When gaseous ZnHCl (name: chlorohydridozinc) is calculated with G0W0@ωB97X-D3(BJ)//ωB97X-D3(BJ), the BE of occupied level 1 (levels counted from the highest, degeneracies grouped) is 11.6 eV. We ran G0W0@ωB97X-D3(BJ)//ωB97X-D3(BJ) on gaseous P(OEt) (name: ethoxophosphorus) (remark: not checked against measurements) and found that its BE of occupied level 1 (levels counted from the highest, degeneracies grouped) is 8.3 eV, its BE of occupied level 2 (levels counted from the highest, degeneracies grouped) is 8.8 eV, its BE of occupied level 3 (levels counted from the highest, degeneracies grouped) is 11.8 eV, its BE of occupied level 4 (levels counted from the highest, degeneracies grouped) is 12.4 eV, its BE of occupied level 5 (levels counted from the highest, degeneracies grouped) is 12.5 eV and its BE of occupied level 6 (levels counted from the highest, degeneracies grouped) is 13.5 eV.